We ran MACE-MPA-0 (machine-learned potential) on half-Heusler ScPdSb and found that its polycrystalline shear modulus in the Voigt-Reuss-Hill approximation is 35.21 GPa, its VRH Young's modulus is 94.14 GPa, its C$_{11}$ is 127.8 GPa, its C$_{12}$ is 80.25 GPa, its C$_{44}$ is 45.81 GPa and its Poisson's ratio from the Hill-averaged bulk and shear moduli is 0.337.

As measured, Ge (Fd-3m) has a shear modulus of 54.8 GPa, a Young's modulus of 138 GPa, a C11 of 128.35 GPa (single crystal, 298 K), a C12 of 48 GPa (cubic, single crystal, 298 K), a C44 of 67 GPa (cubic, single crystal, 298 K, adiabatic) and a Poisson's ratio of 0.278 (close to -s12/s11, cube-axis value). When diamond-cubic Ge (Fd-3m) is calculated with WC (remark: doubtful: the k-mesh, or the interpolation on it, may be too coarse), the polycrystalline shear modulus in the Voigt-Reuss-Hill approximation is 40.13 GPa, the VRH Young's modulus is 100.8 GPa, the C$_{11}$ is 106.6 GPa, the C$_{12}$ is 49.98 GPa, the C$_{44}$ is 50.67 GPa and the Poisson's ratio from the Hill-averaged bulk and shear moduli is 0.256.